DFT results

- amorphous InZnO_x (In/Zn = 1/1), O atom (neighbours Zn at 1.93 Å (which has 4 O), In at 2.04 Å (5 O), In at 2.13 Å (6 O)), quenched structure 1, no defects, broadening of 1 eV, energy axis shifted so the ZnO peak matches experiment: r²SCAN with a full core hole (remark: not checked against measurements; a learned potential made the glass) absolute height of the 1st of 4 peaks in the oxygen K-edge absorption spectrum 0.92 Mb, O K-edge XANES peak height (absolute cross section, 2nd of 4 peaks) 0.72 Mb, O K-edge absorption cross section at the 3rd of 4 peaks 0.70 Mb, O K-edge absorption cross section at the 4th of 4 peaks 0.71 Mb
- non-crystalline In–Ga–Zn oxide with [In]:[Ga]:[Zn] = 2:1:2, O atom (neighbours Ga at 1.87 Å (which has 4 O), Ga at 1.88 Å (4 O), Zn at 2.16 Å (5 O); 1.51 Å from the defect) at an O vacancy (charge +2; the missing O was bonded to 2 In, 1 Ga and 1 Zn; nearest metals Zn at 1.9 Å, Ga at 2.0 Å, In at 2.4 Å, In at 2.6 Å and Ga at 3.3 Å), 1 eV broadening applied, energy calibrant: measured ZnO peak: r²SCAN with a full core hole (remark: not checked against measurements; a learned potential made the glass) absolute height of the 1st of 3 peaks in the oxygen K-edge absorption spectrum 1.30 Mb, O K-edge XANES peak height (absolute cross section, 2nd of 3 peaks) 0.56 Mb, O K-edge absorption cross section at the 3rd of 3 peaks 0.56 Mb
- amorphous InGaZnO4 with a low mass density of 5.24 g cm⁻³, O atom (neighbours Ga at 1.88 Å (which has 4 O), Ga at 1.90 Å (4 O), Zn at 1.98 Å (4 O)), quenched structure 2, no defects, broadening of 1 eV, energy axis shifted so the ZnO peak matches experiment: r²SCAN with half a core hole (remark: not checked against measurements; a learned potential made the glass) absolute height of the 1st of 2 peaks in the oxygen K-edge absorption spectrum 1.03 Mb, O K-edge XANES peak height (absolute cross section, 2nd of 2 peaks) 1.11 Mb
- amorphous InGaO_x (In/Ga = 3/1), mean spectrum of 32 random O atoms, non-defective, convolved with a 1 eV broadening function, energies calibrated using the peak observed for ZnO: r²SCAN with half a core hole (remark: not checked against measurements; a learned potential made the glass) absolute height of the 1st of 2 peaks in the oxygen K-edge absorption spectrum 0.96 Mb, O K-edge XANES peak height (absolute cross section, 2nd of 2 peaks) 0.88 Mb